## gaseous Sc(OAc)2, name: bis(acetato)scandium
ωB97M-V//ωB97X-D3(BJ) results
remark: not checked against measurements
electron affinity E(optimized neutral) − E(optimized anion): 0.02 eV